Simulation summary

Crystal  Case  Functional  Remark  Defect–domain-wall binding energy (positive = attractive) [eV]  Absolute value of the defect energy difference between the two domains [eV]
B in place of Al paired with Sc in place of Al at the 180° domain wall on (10-10) in wurtzite AlN  the zigzag inversion boundary IDB*, charge 0, defect at (0.333, 0.667, 0) and (-0.667, -0.333, 0) of the non-polar parent's cell, one defect per 93 Å² of wall  HSE06 on r2SCAN+rVV10 geometries  not checked against measurements  0.201  0.000